[PBEsol] Ni-for-Co substitution at the Σ5 (310)[001] STGB of fluorite-structured CoSi2, with 1.12 solute atoms per square nanometre (remark: not checked against measurements; a lower structure may exist): segregation energy at the most favorable site relative to the corresponding bulk CoSi2 site, negative if segregating = -0.13 eV
[HISS] zincite (ZnO), Zn-site Pb, total spin moment of 0 μB in the +2 charge state and 1 μB in the +1 charge state (remark: such barriers missed their lab check, and real ones can be far lower): Marcus electron-capture barrier, q = +2 = 0.15 eV, ΔEb for hole capture, q = +1 (classical, from potential energy curves along the configuration coordinate) = 0.09 eV, Marcus barrier height for hole trapping at the defect with charge +1 = 0.09 eV
[r2SCAN+rVV10] α-SiO2 (cristobalite) (101) functionalized with 4.9 NH2 groups per nm², etch step (*O)2SiF2 + HF(g) + HF(g) → (*O)SiF3 + *OH + HF(g) (HF breaking the Si-O back bond, with a second HF as the proton's relay; once the site has reacted with 1 HF), 1.63 nm² supercell (remark: the surface is metastable, as it has a lower form): Δμ⊥ per cell (outward positive, post-step minus pre-step surface, any gas product gone) = 0.04 e Å
[PBEsol ΔSCF on HSE06+D3(BJ) geometries] a-HfO2-coated MoS2 monolayer, Mo atom (bonded to 5 S at 2.36 to 2.40 Å and 1 Cl at 2.81 Å; bonded to the added Cl; 3.0 Å into the monolayer MoS2 from the other interface) at Cl on S's site with added H (charge 0; spin moment 2 μB; 0.5 Å into the monolayer MoS2 from the interface) in a stack (remark: atoms' shifts narrowly missed their lab check; one small model of the interface; the mean of any spin-split line): Mo 3d BE shift with respect to the mean line of pristine 1L MoS2 = -0.71 eV
[HSE06] zinc-blende CdTe (F-43m), Na on Cd's site, in its lowest form at each charge (remark: not checked against measurements): triply degenerate eigenvalue of the elastic dipole tensor (q = -1, EF = Ev, > 0 for dilatation of the crystal) = 1.9 eV
[r2SCAN+rVV10//rev-vdW-DF2] Al(C2H5)(acac) adsorbed on Al/Ru-terminated RuAl(110), acac: acetylacetonate (remark: the same calculation in rev-vdW-DF2 missed its lab check; the slab's lower magnetic state isn't used): E_form using solid Al and CH4, H2O and H2 gases as references = 3.04 eV
[PW6B95-D3(BJ)//ωB97X-D3(BJ)] reactant complex of the gas-phase abstraction W((CH3)3CN)2(N(CH3)2)2 + H → W((CH3)3CN)2(CH3NCH2)(N(CH3)2) + H2, S = 1/2 (remark: not checked against measurements): enthalpy relative to the separated reactants at 298 K = -45.7 kJ/mol
[ωB97M-V//r2SCAN+rVV10] unpassivated GaP(110) surface, etch step COF2(g) → COF (on 1 P) + F (on 1 Ga) (COF2 breaking its C-F bond), surface unit cell of 1.25 nm² (remark: not checked against measurements; the path starts from an adduct; the saddle covers only a later part of the step; the saddle covers only part of the step): reverse barrier = 0.69 eV
[RPBE at r2SCAN's lattice] baddeleyite-type HfO2, Hf-site La neighboring H in an interstitial position, charge -2, C1 symmetry, local vibrational mode: the 2nd highest of 3: harmonic vibrational frequency (96-site supercell, single k-point) = 1237 cm⁻¹
[HSE06 on r2SCAN+rVV10 geometries] free-standing ZrO2 slab (parent phase: monoclinic P21/c, orientation: (001), cation layers: 6), 3 H2O(ads) per side per cell, cell area 27 Å² (remark: not checked against measurements): E − E_ref (ref.: bulk monoclinic P21/c with isolated H2O at 0 K) = -52.7 meV per cation
[r2SCAN] amorphous mixed oxide of indium, gallium and zinc in the atomic proportions 1:3:2, O atom (bonded to 3 Ga; 3.94 Å from the defect) at interstitial H (charge +1; as a hydroxyl; nearest metals Zn at 2.3 Å, Ga at 2.3 Å, Zn at 2.8 Å, Ga at 2.9 Å and Ga at 3.0 Å) (remark: not checked against measurements; a learned potential made the glass; includes a lasting rearrangement of the glass; without the cell's charged background, about 0.2 eV higher per unit of positive charge; with the core hole its sign may differ): initial-state O 1s binding energy relative to the average for oxygen in the defect-free film = 0.26 eV, initial-state ΔBE(O 1s) vs. the same atom without the defect = 0.10 eV
[rev-vdW-DF2] the reaction CH3CH2CH2* → CH3CHCH2* + H* on Al/Cu-terminated θ-CuAl2(101): C-H bond length in the transition state (breaking bond) = 1.72 Å, magnitude of the TS imaginary frequency with the slab atoms held fixed = 594 cm⁻¹, net Bader charge on the adsorbate in the activated complex = -0.74 e, zero-point energy correction to the forward activation energy = -0.16 eV
[r2SCAN ΔSCF] amorphous Ga-Zn-O with Ga:Zn = 2:1, Zn atom (with a share of the trapped electrons; neighbours O at 1.97, 2.09 and 2.22 Å; nearest metal Zn at 2.39 Å; 3.76 Å from the defect) at interstitial H (charge -1; as a hydroxyl; nearest metals Ga at 2.4 Å, Zn at 2.5 Å, Zn at 3.1 Å, Ga at 3.1 Å and Zn at 3.2 Å) (remark: not checked against measurements; a learned potential made the glass; it may ionize in a larger cell; metals trap two of the electrons; without the cell's charged background, about 0.2 eV higher per unit of positive charge): Zn 2p BE shift vs. mean Zn BE of the defect-free film = -0.31 eV
[HSE06 band edges on the r2SCAN+rVV10 line-up] shorted FeCAP made of (001)-oriented Pca21 Hf0.5Zr0.5O2 and Mo(110) electrodes, 8 cation planes thick, ordered alloy, bcc Mo strained to fit the film, single domain, polarization counted from cubic fluorite, with Ge in place of all the outermost cations at its top interface, polarized away from the top interface (remark: this method missed its lab check; an interface reacted; the film became distorted at an interface): φBn at the interface where P points from the electrode into the film = 3.14 eV, electron Schottky barrier height with polarization pointing toward the interface = 1.89 eV, hole barrier height for polarization directed away from the interface = 2.65 eV, Schottky barrier for holes ΦBp (P toward the contact) = 3.90 eV
[HISS] O vacancy near the interface of amorphous Al2O3 on the (001) surface of bixbyite In2O3, site 4.8 Å deep in the bixbyite In2O3 layer from interface 2, bound to 4 In atoms (remark: one site in one model; not converged with the cell's size; the same calculation in HSE06 missed its lab check): effective correlation energy U for defect charge q = +1 = 0.04 eV
[PBE0-D3(BJ)//ωB97X-D3(BJ)] CF3⁺ + Co(CO)4 + 2e⁻ fragmentation channel of gas-phase Co(CF3)(CO)4 under electron impact (remark: not checked against measurements; the double hybrid and the other functionals disagree): thermodynamic threshold energy at 0 K = 10.98 eV
[r2SCAN molecular dynamics] AlAs (F-43m, cubic), recoil event initiated on the arsenic sublattice, PKA bonded to 4 Al, 144-atom supercell, 0 K, recoil along [-0.08 -1 -0.75], 33° from the direction to a bonded neighbor, impact parameter 0.6 Å relative to the As atom 4.0 Å ahead (remark: not checked against measurements): total formation energy of the relaxed defects left by a recoil of 46.9 eV = 12.76 eV, total formation energy of the relaxed defects left by a recoil of 51.4 eV = 7.84 eV
[HSE06 on r2SCAN+rVV10 geometries] bilayer of GaSe-type Ga2SeTe (Se-Ga-Ga-Te from the bottom) on ZrSe2 in AbC BccB stacking, registry given bottom first, anions in caps, strained to a shared lattice constant a (remark: not checked against measurements): theoretical energy gap = 0.69 eV
[DD-r2SCAN] wurtzite AlN, Al-site Ca neighboring H in an interstitial position, total spin moment of 1 μB in the +1 charge state and 0 μB in the 0 charge state: ΔQ (+1/0) = 1.48 amu^½ Å, largest atomic displacement between the +1 and 0 charge states = 0.14 Å
[transition-state theory on r2SCAN+rVV10] F-terminated Si(100)-(2×1), one F per dimer atom, etch step (*Si)SiF3 + Cl(g) → *Si• + SiClF3(g) (Cl• breaking the last Si-Si back bond; once the site has reacted with 2 F2), surface unit cell of 1.18 nm² (remark: this method missed its lab check on barriers; a barrierless path may exist; semilocal DFT tends to lower or remove radicals' barriers; without the halogen atom's spin-orbit coupling): log10 of the rate per vacant site in s⁻¹ for barrier crossing from the gas phase, 1 Torr and 25 °C = 4.7, log10 of the rate per vacant site in s⁻¹ for barrier crossing from the gas phase, 1 Torr and 250 °C = 4.5, log10 of the rate per vacant site in s⁻¹ for barrier crossing from the gas phase, 1 Torr and 600 °C = 4.5
[r2SCAN] Al2Pt (Fm-3m, cubic), isolated 0.21 nm thick (110) slab, 1-atomic-layer slab, [001] transport direction, 300 K (remark: not checked against measurements): ballistic conductance divided by width (Gb/W) = 2.67 G₀/nm, conductance per unit cross-section in the ballistic limit = 0.992 ×10¹⁵ S/m², area-normalized ballistic conductance relative to bulk = 1.08, conductivity relative to bulk at the same constant relaxation time = 0.862
[r2SCAN+rVV10//rev-vdW-DF2] hydrogen adatom on the Ir(211) surface precovered with 2.2 hfac per nm², 1.82 nm² cell, hfac: hexafluoroacetylacetonate (remark: the same calculation in rev-vdW-DF2 missed its lab check on clean surfaces; the clean surface's cell may differ in width): adsorption energy relative to that on the clean surface (positive = destabilized) = 0.19 eV
[optB88-vdW//rev-vdW-DF2] bond-breaking step CH3CH2OH* → CH3CH2O* + hydrogen adatom on ruthenium (0001) with a preadsorbed CO density of 9.8 nm⁻², 1.02 nm² surface supercell (remark: the same calculation in rev-vdW-DF2 missed its lab check on clean surfaces' barriers; the barrier may be too high, as the path starts above the reactants' lowest state): Ea from the adsorbed reactant = 1.11 eV, reverse barrier referenced to the products adsorbed separately = 1.41 eV, TS energy shift, covered minus clean surface, gas-referenced = 0.04 eV
[LAK on r2SCAN geometries] amorphous Ga-Zn-O with Ga:Zn = 1:1, O atom (bonded to 1 Ga and 3 Zn; 2.57 Å from the defect) at an O vacancy (charge 0; the missing O was bonded to 2 Ga and 2 Zn; nearest metals Ga at 1.2 Å, Ga at 1.6 Å, Zn at 2.4 Å, Zn at 2.4 Å and Zn at 3.4 Å) (remark: such values missed their lab check; a learned potential made the glass): ¹⁷O quadrupolar coupling constant C_Q = -3.01 MHz
[rev-vdW-DF2] bilayer of ZrSSe (Se-Zr-S from the bottom) on SnSe2 in AbC CaB stacking, registry given bottom first, anions in caps, strained to a shared lattice constant a (remark: not checked against measurements): dipole potential step (upper vacuum relative to lower vacuum) = -60.3 mV
[HSE06] ZrHfO4 (Pc, monoclinic), O-site N neighboring Hf-site Sr, polar orthorhombic phase, Hf and Zr in alternate (001) planes, charge 0, spin 1/2, on the O site with 2 Hf and 1 Zr at a mean 2.11 Å, about C1 symmetry, nucleus: O with 2 Zr at 2.06 to 2.18 Å and 1 Hf at 2.13 Å, 2.68 Å from the atom with the most spin: ¹⁷O A_iso = -10.8 MHz, anisotropic part b of the ¹⁷O hyperfine interaction (A∥ = a_iso + 2b) = -4.81 MHz, ¹⁷O quadrupole coupling constant = 2.32 MHz, η = 0.33, Voronoi spin population of the atom = 0.027 electrons, spin-up minus spin-down s occupation in the atom's PAW sphere = 0.001 electrons
[HSE06 on r2SCAN geometries] amorphous In-Zn oxide (In:Zn = 1:2), O atom (bonded to 2 In and 2 Zn; 3.92 Å from the defect) at an O vacancy holding one H (charge +1; as H on metal; the missing O was bonded to 2 In and 2 Zn; nearest metals Zn at 1.9 Å, In at 2.0 Å, Zn at 2.3 Å, In at 2.4 Å and Zn at 3.3 Å) (remark: such values missed their lab check; a learned potential made the glass): ¹⁷O quadrupolar coupling constant C_Q = -1.48 MHz
[LAK on r2SCAN geometries] Br-doped ZnO (P63mc, 1.39% of O sites substituted, 5.9×10²⁰ cm⁻³), periodic neutral impurities, r2SCAN lattice of the undoped host, spin-orbit coupling neglected (remark: the same calculation in HSE06 missed its lab check): theoretical doping-induced change in the separation of the host-like conduction and valence band edges = 0.019 eV
[B3LYP-D4/C-PCM] transition state for hydrolytic cleavage of the Ti-O bond of the TiF3-OTi(OH)3 cluster of TiO2 under acid attack by H3O⁺ in water, 3 further explicit waters, etchant at 1 mol/L, hydrolysis; at this point: Ti-O breaks: imaginary-mode frequency νi (magnitude) = 93 cm⁻¹
[r2SCAN] amorphous mixed oxide of indium, gallium and zinc in the atomic proportions 3:1:1, Zn atom (bonded to 4 O; 3.97 Å from the defect) at an O vacancy holding one H (charge +1; as H on metal; the missing O was bonded to 2 In and 2 Zn; nearest metals Zn at 1.9 Å, Zn at 1.9 Å, In at 2.1 Å, In at 2.5 Å and Zn at 3.7 Å) (remark: not checked against measurements; a learned potential made the glass; without the cell's charged background, about 0.2 eV higher per unit of positive charge; with the core hole its sign may differ): initial-state Zn 1s binding energy relative to the average for zinc in the defect-free film = -0.02 eV, initial-state ΔBE(Zn 1s) vs. the same atom without the defect = 0.04 eV
[r2SCAN+rVV10] short-circuited TaC(111)/wz-Al0.75Y0.25N(0001)/TaC(111) heterostructure with each electrode terminated by its C plane, monodomain ordered-alloy ferroelectric (zigzag minority-cation chains) 8 cation layers thick, B1 TaC constrained to its in-plane lattice, abrupt interfaces (remark: not checked against measurements): average out-of-plane polar displacement of cations relative to anions in the bulk = 0.57 Å
[HSE06 on r2SCAN geometries] amorphous mixed oxide of indium, gallium and zinc in the atomic proportions 2:1:1, Zn atom (bonded to 4 O; 3.10 Å from the defect) at an O vacancy with one H 2.2 Å away (charge -1; as H on metal; the missing O was bonded to 1 In and 2 Ga; the metals nearest to the vacant site are Ga at 1.0 Å, Ga at 1.8 Å, In at 2.7 Å, In at 3.0 Å and Zn at 3.4 Å) (remark: such values missed their lab check; a learned potential made the glass; metals trap two of the electrons, and in HSE06 such forms are almost never as stable as charge +1): QCC C_Q for Zn-67 = 37.6 MHz